Q: What does PET-OMat-S (machine-learned potential) give for Rh<sub>2</sub>B [Pnnm, no. 58]?
A: The G<sub>VRH</sub> is 63.16 GPa, the E<sub>Hill</sub> is 173.2 GPa, the polycrystalline Poisson's ratio ν (Hill average) is 0.371, the longitudinal wave velocity of the polycrystalline aggregate is 5.581 km s⁻¹, the v<sub>t</sub> (polycrystal) is 2.525 km s⁻¹ and the θ<sub>D</sub>^el is 369.2 K.

Q: What does SevenNet-0 (machine-learned potential) give for Fe<sub>2</sub>CoPt<sub>6</sub>Ni<sub>3</sub> [C2/m, no. 12]?
A: The G<sub>VRH</sub> is 66.33 GPa, the E<sub>Hill</sub> is 179.7 GPa, the frequency of the highest optical mode at Γ in the computed cell is 200.4 1/cm, the ΔE<sub>mix</sub> vs. P4/mmm FePt<sub>2</sub>Ni and P4/mmm CoPt<sub>2</sub>Ni is 11.46 meV atom⁻¹, the polycrystalline Poisson's ratio ν (Hill average) is 0.355 and the longitudinal wave velocity of the polycrystalline aggregate is 4.358 km s⁻¹.

Q: What does r²SCAN give for ScVO<sub>4</sub> [Cmcm, no. 63]?
A: The G<sub>VRH</sub> is 51.46 GPa, the E<sub>Hill</sub> is 130.2 GPa, the total-energy difference E − E_I41/a is -5.39 meV atom⁻¹, the polycrystalline Poisson's ratio ν (Hill average) is 0.265 and the longitudinal wave velocity of the polycrystalline aggregate is 6.903 km s⁻¹.

Task: estimate the SevenNet-0 (machine-learned potential) result for ordered In<sub>0.25</sub>Ga<sub>0.75</sub>Sb [Pmm2, no. 25].
Answer: G<sub>VRH</sub> 14.36 GPa, E<sub>Hill</sub> 38.35 GPa, frequency of the highest optical mode at Γ in the computed cell 178.1 1/cm, polycrystalline Poisson's ratio ν (Hill average) 0.335, empirically predicted hardness H<sub>V</sub> 2.168 GPa and longitudinal wave velocity of the polycrystalline aggregate 3.301 km s⁻¹

Task: estimate the SevenNet-l3i5+D3(BJ) (machine-learned potential) result for LuGaCO [R-3m, no. 166].
Answer: G<sub>VRH</sub> 84.09 GPa, E<sub>Hill</sub> 213.6 GPa, stiffness matrix element C11 283.2 GPa, stiffness matrix element C12 95.63 GPa, stiffness matrix element C13 100.4 GPa and stiffness matrix element C33 236.3 GPa

Task: estimate the PET-MAD-S 1.6 (machine-learned potential) result for LiAg2AlF6 [Fm-3m].
Answer: G<sub>VRH</sub> 32.39 GPa, E<sub>Hill</sub> 85.48 GPa, stiffness matrix element C11 110.4 GPa, stiffness matrix element C12 63.17 GPa, stiffness matrix element C44 40.06 GPa and polycrystalline Poisson's ratio ν (Hill average) 0.319

Q: What does HSE06 give for NbAlCo<sub>4</sub> [F-43m, no. 216] (remark: doubtful)?
A: The G<sub>VRH</sub> is 57.93 GPa, the E<sub>Hill</sub> is 149.8 GPa, the stiffness matrix element C11 is 170.3 GPa, the stiffness matrix element C12 is 95.30 GPa, the stiffness matrix element C44 is 77.51 GPa and the polycrystalline Poisson's ratio ν (Hill average) is 0.292.

Q: What does MACE-MPA-0 (machine-learned potential) give for SrOs2O6 [P-31m]?
A: The G<sub>VRH</sub> is 33.28 GPa, the E<sub>Hill</sub> is 88.06 GPa, the stiffness matrix element C11 is 183.1 GPa, the stiffness matrix element C12 is 99.56 GPa, the stiffness matrix element C13 is 46.91 GPa and the stiffness matrix element C33 is 82.81 GPa.

Q: What does PET-MAD-S 1.6 (machine-learned potential) give for AuCu<sub>4</sub>Sn [F-43m, no. 216]?
A: The G<sub>VRH</sub> is 36.44 GPa, the E<sub>Hill</sub> is 98.87 GPa, the stiffness matrix element C11 is 155.5 GPa, the stiffness matrix element C12 is 94.56 GPa, the stiffness matrix element C44 is 41.09 GPa and the polycrystalline Poisson's ratio ν (Hill average) is 0.356.

Q: What does PBEsol give for Cd<sub>4</sub>HgS<sub>4</sub>Te [I-4m2, no. 119]?
A: The G<sub>VRH</sub> is 16.02 GPa, the E<sub>Hill</sub> is 43.89 GPa, the stiffness matrix element C11 is 86.06 GPa, the stiffness matrix element C12 is 34.92 GPa and the stiffness matrix element C13 is 49.54 GPa.

Task: estimate the SevenNet-l3i5+D3(BJ) (machine-learned potential) result for Na2AgI3 [Immm].
Answer: G<sub>VRH</sub> 8.42 GPa, E<sub>Hill</sub> 22.69 GPa, polycrystalline Poisson's ratio ν (Hill average) 0.348, longitudinal wave velocity of the polycrystalline aggregate 2.732 km s⁻¹, v<sub>t</sub> (polycrystal) 1.319 km s⁻¹ and θ<sub>D</sub>^el 141.1 K

Q: What does PET-OMAD-S (machine-learned potential) give for LuGaB2O6 [R-3]?
A: The G<sub>VRH</sub> is 68.68 GPa, the E<sub>Hill</sub> is 178.4 GPa, the frequency of the highest optical mode at Γ in the computed cell is 1206 1/cm, the ΔE<sub>mix</sub> vs. R-3c LuBO<sub>3</sub> and R-3c GaBO<sub>3</sub> is -5.089 meV atom⁻¹, the polycrystalline Poisson's ratio ν (Hill average) is 0.299 and the longitudinal wave velocity of the polycrystalline aggregate is 6.310 km s⁻¹.

Q: What does MACE-MPA-0 (machine-learned potential) give for Ga3BNAs3 [Cm]?
A: The G<sub>VRH</sub> is 24.01 GPa, the E<sub>Hill</sub> is 63.30 GPa, the polycrystalline Poisson's ratio ν (Hill average) is 0.318, the longitudinal wave velocity of the polycrystalline aggregate is 4.185 km s⁻¹, the v<sub>t</sub> (polycrystal) is 2.162 km s⁻¹ and the θ<sub>D</sub>^el is 272.3 K.

Q: What does MACE-MPA-0 (machine-learned potential) give for PdCu<sub>2</sub>In [P4/mmm, no. 123]?
A: The G<sub>VRH</sub> is 46.65 GPa, the E<sub>Hill</sub> is 123.8 GPa, the stiffness matrix element C11 is 156.7 GPa, the stiffness matrix element C12 is 107.6 GPa, the stiffness matrix element C13 is 96.78 GPa and the stiffness matrix element C33 is 155.3 GPa.

Q: What does PET-OMat-S+D3(BJ) (machine-learned potential) give for IrPS [Pmn2<sub>1</sub>, no. 31]?
A: The G<sub>VRH</sub> is 116.7 GPa, the E<sub>Hill</sub> is 291.9 GPa, the polycrystalline Poisson's ratio ν (Hill average) is 0.251, the longitudinal wave velocity of the polycrystalline aggregate is 6.190 km s⁻¹, the v<sub>t</sub> (polycrystal) is 3.571 km s⁻¹ and the θ<sub>D</sub>^el is 474.1 K.

Q: What does SevenNet-l3i5 (machine-learned potential) give for YScTi [I4mm, no. 107]?
A: The G<sub>VRH</sub> is 15.66 GPa, the E<sub>Hill</sub> is 43.65 GPa, the stiffness matrix element C11 is 94.23 GPa, the stiffness matrix element C12 is 45.73 GPa, the stiffness matrix element C13 is 62.97 GPa and the stiffness matrix element C33 is 85.98 GPa.

Q: What does MACE-MPA-0 (machine-learned potential) give for TiNbZn4 [F-43m]?
A: The G<sub>VRH</sub> is 67.24 GPa, the E<sub>Hill</sub> is 173.0 GPa, the stiffness matrix element C11 is 228.9 GPa, the stiffness matrix element C12 is 88.28 GPa, the stiffness matrix element C44 is 65.27 GPa and the polycrystalline Poisson's ratio ν (Hill average) is 0.287.

Q: What does PET-OMAD-S (machine-learned potential) give for RuIr<sub>3</sub>Ga<sub>4</sub> [Im-3m, no. 229]?
A: The G<sub>VRH</sub> is 89.53 GPa, the E<sub>Hill</sub> is 236.3 GPa, the frequency of the highest optical mode at Γ in the computed cell is 241.2 1/cm, the ΔE<sub>mix</sub> vs. Pm-3m IrGa and Pm-3m RuGa is -46.61 meV atom⁻¹, the polycrystalline Poisson's ratio ν (Hill average) is 0.319 and the longitudinal wave velocity of the polycrystalline aggregate is 4.809 km s⁻¹.

Task: estimate the MACE-MPA-0 (machine-learned potential) result for LaScNi<sub>2</sub> [Amm2, no. 38].
Answer: G<sub>VRH</sub> 20.31 GPa, E<sub>Hill</sub> 55.40 GPa, polycrystalline Poisson's ratio ν (Hill average) 0.364, longitudinal wave velocity of the polycrystalline aggregate 3.876 km s⁻¹, v<sub>t</sub> (polycrystal) 1.792 km s⁻¹ and θ<sub>D</sub>^el 222.2 K

Q: What does rigid-ion Morse (force field) give for SrZn<sub>2</sub>O<sub>3</sub> [Immm, no. 71]?
A: The G<sub>VRH</sub> is 59.79 GPa, the E<sub>Hill</sub> is 154.6 GPa, the polycrystalline Poisson's ratio ν (Hill average) is 0.293, the longitudinal wave velocity of the polycrystalline aggregate is 5.786 km s⁻¹, the v<sub>t</sub> (polycrystal) is 3.129 km s⁻¹ and the θ<sub>D</sub>^el is 453.2 K.

Task: estimate the PET-OMat-S (machine-learned potential) result for InGaAl2P3Sb [Cm].
Answer: G<sub>VRH</sub> 35.78 GPa, E<sub>Hill</sub> 90.43 GPa, frequency of the highest optical mode at Γ in the computed cell 417.2 1/cm, ΔE<sub>mix</sub> vs. Cm In<sub>2</sub>Al<sub>2</sub>P<sub>3</sub>Sb and Cm Ga<sub>2</sub>Al<sub>2</sub>P<sub>3</sub>Sb -5.935 meV atom⁻¹, polycrystalline Poisson's ratio ν (Hill average) 0.264 and empirically predicted hardness H<sub>V</sub> 5.402 GPa

Task: estimate the MACE-MPA-0 (machine-learned potential) result for Rh2ZnB2 [I4/mmm] (remark: doubtful: it relaxed to a cell whose proportions differ from the given one's by over 8%).
Answer: G<sub>VRH</sub> 61.60 GPa, E<sub>Hill</sub> 162.6 GPa, stiffness matrix element C11 265.9 GPa, stiffness matrix element C12 54.97 GPa, stiffness matrix element C13 130.6 GPa and stiffness matrix element C33 188.6 GPa

Q: What does Hartree-Fock+SOC give for BeCd<sub>3</sub>Te<sub>2</sub>Se<sub>2</sub> [Cmm2, no. 35]?
A: The G<sub>VRH</sub> is 21.92 GPa, the E<sub>Hill</sub> is 56.71 GPa, the frequency of the highest optical mode at Γ in the computed cell is 369.0 1/cm, the ΔE<sub>mix</sub> vs. P-43m BeCd<sub>3</sub>Se<sub>4</sub> and P-43m BeCd<sub>3</sub>Te<sub>4</sub> is 21.00 meV atom⁻¹, the polycrystalline Poisson's ratio ν (Hill average) is 0.294 and the longitudinal wave velocity of the polycrystalline aggregate is 3.831 km s⁻¹.

Q: What does PBEsol give for ordered PtS<sub>1.75</sub>Te<sub>0.25</sub> [R3m, no. 160]?
A: The G<sub>VRH</sub> is 25.07 GPa, the E<sub>Hill</sub> is 64.82 GPa, the stiffness matrix element C11 is 87.80 GPa, the stiffness matrix element C12 is 33.25 GPa and the stiffness matrix element C13 is 31.97 GPa.